{"compound": "adsorbed OH on CoAl(110) (mixed Al/Co termination, O precoverage 13.2 nm⁻²)", "system": "periodic surface cell of 0.91 square nanometres", "method": "rev-vdW-DF2", "remark": "the surface itself rearranges; the layer rearranges into a higher form than its reference, and a lower one may exist; an adsorbed state may be short-lived; may include a further rebuilding of the surface", "net Bader charge of the adsorbate [e]": -0.84, "Δφ on adsorption [eV]": -0.65, "ω_max of the adsorbate (harmonic) [cm^-1]": 3716}
{"compound": "zinc blende aluminium arsenide", "system": "aluminum-site beryllium adjacent to aluminum-site silicon, charge 0, Cs symmetry, local vibrational mode: the 3rd highest of 3", "method": "RPBE at r2SCAN's lattice", "remark": "may lie within the host's longitudinal optical band", "harmonic frequency calculated in the 64-atom host supercell with one k-point [cm^-1]": 432}
{"compound": "cubic yttrium sesquioxide", "system": "yttrium-site aluminum adjacent to an oxygen-site vacancy, charge +1, spin 1/2, on the Y site with 6 O at a mean 2.28 Å, about C1 symmetry, nucleus: O with 4 Y at 2.21 to 2.35 Å, 2.21 Å from the atom with the most spin", "method": "DD-PBE0 on HSE06 geometries", "remark": "the sign means little, as η is near 1", "eQV_zz/h at the ¹⁷O nucleus [MHz]": 0.77}
{"compound": "amorphous In-Ga-Zn oxide (In:Ga:Zn = 2:1:2)", "system": "O atom (bonded to 1 Ga and 2 Zn; 3.02 Å from the defect) at an O vacancy (charge 0; the missing O was bonded to 1 In and 3 Zn; nearest metals Zn at 1.5 Å, In at 1.9 Å, Zn at 2.3 Å, Zn at 2.5 Å and Zn at 3.7 Å)", "method": "r²SCAN", "remark": "such values missed their lab check; a learned potential made the glass", "¹⁷O C_Q [MHz]": 5.03, "electric-field-gradient (EFG) asymmetry η": 0.18}